Calculated properties

LDA predicts that cubic perovskite caesium lead fluoride has a conduction-band effective mass of 0.41 m₀.
MACE-MPA-0 (machine-learned potential) gives ZrGe3O8 (Cmmm) a cell volume per atom of 10.6 Å^3/atom.
PBE predicts that ZrTiIr₄ (F4̄3m, #216) has an enthalpy of formation of -0.54 eV per atom.
PBE gives Ga₃NPAs (P3m1, #156) an enthalpy of formation of -0.18 eV per atom.
Stillinger-Weber (force field) gives Cd₂HgS₃ (Imm2, #44) (-0.75% biaxial strain in the (001) plane) a lowest zone-centre optic mode frequency (negative when imaginary) of 85.79 cm-1.
PET-OMat-S (machine-learned potential) gives GeSi₅N₈ (Pm, #6) (+2% uniaxial strain along [010], other dimensions held) a strain energy of 6.379 meV/atom and a uniaxial stress σ (positive in tension) of 9.159 GPa.
r²SCAN+rVV10 predicts that Ta₂Mo₂Se₇Te (P3m1, #156) has an average DOS within approximately ±0.4 eV of the Fermi level of 0.348 states/eV per atom.
PBE gives Li₂SrGeS₄ (I4̄2m, #121) (+0.8% biaxial strain in the (001) plane) a harmonic mean of the directional hole effective masses of 0.738 m₀.
PBE+U predicts that KGdW2O8 (C2/c) has a total magnetic moment per atom of 0.58 μ_B/atom.
PBE predicts that TaW₃ (Pm3̄n, #223) (remark: doubtful) has an average DOS within approximately ±0.2 eV of the Fermi level of 0.664 states/eV per atom.
PBE+D3(BJ) gives InGaS2 (P3m1) a D_calc of 4.326 g/cm^3, an average distance from each atom to its closest neighbor of 2.445 angstrom, a lattice parameter a of 3.731 angstrom, a lattice parameter c of 31.68 angstrom and an average of the 3 shortest interatomic distances from the S site of 2.445 angstrom.
HSE06@PBE predicts that Ag₂BaMgP₂O₈ (P3̄m1, #164) has a theoretical energy band gap of 4.05 eV.
PET-MAD-S 1.6 (machine-learned potential) predicts that WMo3 (R-3m) (-1.2% uniaxial strain along [1-100]) has a cell volume per atom of 15.8 Å^3/atom.
PBE predicts that Cs2ZnS2 (Ibam) has a cell volume per atom of 33.1 Å^3/atom.
PBE gives ditantalum pentoxide (Pbam, #55) (+1.2% shear strain between [100] and [010]) a conduction-band effective mass of 0.72 m₀.
GW (G₀W₀@PBE) predicts that CsKMgSe₂ (P4̄m2, #115) (at 3 GPa) has a theoretical lowest direct band-gap energy E_dir of 3.310 eV.